When a neutral S vacancy defect in Sc4MgC2S in #187 (32-atom cell, from the pure elements) is calculated with r2SCAN+rVV10, the E_f is 4.83 eV. When a neutral Rb interstitial in Rb2Li4SbBi in Pmm2 (32-atom cell, from the pure elements) is calculated with DFT-LDA (remark: doubtful: it includes the strain energy of another functional's geometry), the E_f is 0.89 eV.